{"formula": "ZnNi9O10", "sg": "#2", "case": "(2-21) facet", "xc": "r2SCAN+U", "surface energy [J/m2]": 1.10}